antipolar o-ZrO2 (211) film (Pbca, freestanding, 5 cation layers thick), -3% biaxially strained bare slab, indexed to a 10.1 × 5.3 × 5.1 Å cell; r²SCAN+rVV10 (remark: not checked against measurements); effective coordination number in cation layer 1 from the surface, averaged over both faces: 5.8; effective coordination number in cation layer 2 from the surface, averaged over both faces: 6.7; effective coordination number in cation layer 3 from the surface, averaged over both faces: 6.7
unsupported (100) nanosheet of 8 cation layers taken from cubic rock-salt AlN (Fm-3m), 2×2 in-plane cell, uptake of 3 H2O per face per 32 Å²; r²SCAN+rVV10 (remark: not checked against measurements; it may have no barrier to the lower form; only metastable); effective coordination number in cation layer 1 from the surface, averaged over both faces: 5.1; effective coordination number in cation layer 2 from the surface, averaged over both faces: 6.0; effective coordination number in cation layer 3 from the surface, averaged over both faces: 6.0; effective coordination number in cation layer 4 from the surface, averaged over both faces: 6.0
freestanding (0001)-oriented film of wurtzite GaN (P63mc, 6 cation layers thick), (2×2) surface cell of 35 Å², Cl⁻ added to the positive face and H⁺ to the negative face, 4 of each; r²SCAN+rVV10 (remark: not checked against measurements; the relaxation didn't fully converge); effective coordination number (ECoN) of cation layer 1 from the positive polar face: 3.8; effective coordination number (ECoN) of cation layer 2 from the positive polar face: 4.0; effective coordination number (ECoN) of cation layer 3 from the positive polar face: 4.0; effective coordination number (ECoN) of cation layer 4 from the positive polar face: 4.0; effective coordination number (ECoN) of cation layer 5 from the positive polar face: 4.0; effective coordination number (ECoN) of cation layer 6 from the positive polar face: 4.0